Calculated properties

InBa2O3F (P4/nmm) was studied in HISS (remark: without LO-TO splitting), where its ω_max(Γ) equals 602 1/cm. Cd4SSeTe2 (R3m) (at 3 GPa) was studied in PBEsol (remark: without LO-TO splitting), where its ω_max(Γ) equals 215 1/cm. Within PBEsol, Mg5Be3S6Se2 (P3m1) (remark: without LO-TO splitting) is found to have an ω_max(Γ) of 617 1/cm. Within r2SCAN+D3(BJ), TiSSe (P3m1) (remark: without LO-TO splitting) is found to have an ω_max(Γ) of 384 1/cm.